First-principles data

Within r²SCAN, cubic Pt₃Th (space group #221) is found to have an E_f of -1.12 eV atom⁻¹.

Within r2SCANh, cubic Ba₂HfO₆Ti (space group #225) is found to have an E_f of -3.55 eV atom⁻¹.